r2SCAN+rVV10//rev-vdW-DF2 gives Rh(CH2CHCHCH2)Cp adsorbed on Rh(211) precovered with 7.3 CO per nm² (1.78 nm² cell) (remark: the same calculation in rev-vdW-DF2 missed its lab check on clean surfaces; the slab's lower magnetic state isn't used; it binds differently on the clean surface) a shift in adsorption energy vs. the clean surface (positive if weaker) of 0.76 eV.

optB88-vdW//rev-vdW-DF2 gives CH3CH2I on Cp-precovered Ru(0001) (1.9 Cp/nm²) (1.59 nm² cell) (remark: the same calculation in rev-vdW-DF2 missed its lab check on clean surfaces; the clean surface's cell may differ in width) a shift in adsorption energy vs. the clean surface (positive if weaker) of 0.14 eV.

rev-vdW-DF2 gives (CH3)3CNH2 on Cp-precovered Mo(110) (2.3 Cp/nm²) (1.75 nm² cell) (remark: this method missed its lab check on clean surfaces; the clean surface's cell may differ in width) a shift in adsorption energy vs. the clean surface (positive if weaker) of 0.29 eV.

RPBE//rev-vdW-DF2 gives Ir(C2H4)2(acac) adsorbed on Ir(111) precovered with 15.5 Zn per nm² (1.61 nm² cell, acac: acetylacetonate) (remark: the same calculation in rev-vdW-DF2 missed its lab check on clean surfaces; it may split as it lands; it binds differently on the clean surface) a shift in adsorption energy vs. the clean surface (positive if weaker) of 0.12 eV.

optB88-vdW//rev-vdW-DF2 predicts that adsorbed HI on tetragonal MoSi2(112) (Si termination, 6.5 I/nm² preadsorbed) (1.24 nm² cell) (remark: the same calculation in rev-vdW-DF2 missed its lab check on clean surfaces; the surface itself rearranges; an adsorbed state may be short-lived; the layer has a lower arrangement that the search missed) has a shift in adsorption energy vs. the clean surface (positive if weaker) of 0.03 eV.

optB88-vdW//rev-vdW-DF2 gives SiH3SiH2 on Si-terminated NbSi2(10-12) with 7.8 preadsorbed CH3 per nm² (1.53 nm² cell) (remark: the same calculation in rev-vdW-DF2 missed its lab check on clean surfaces; the surface itself rearranges; the layer rearranges into a higher form than its reference, and a lower one may exist; an adsorbed state may be short-lived; may include a further rebuilding of the surface; the clean surface was searched harder than the layer) a shift in adsorption energy vs. the clean surface (positive if weaker) of 0.80 eV.

rev-vdW-DF2 predicts that Co(tmeda)Cl2 adsorbed on Co/Si-terminated CoSi(100) precovered with 6.4 Cl per nm² (1.56 nm² cell, tmeda: tetramethylethylenediamine) (remark: this method missed its lab check on clean surfaces; it binds differently on the clean surface) has a shift in adsorption energy vs. the clean surface (positive if weaker) of 2.47 eV.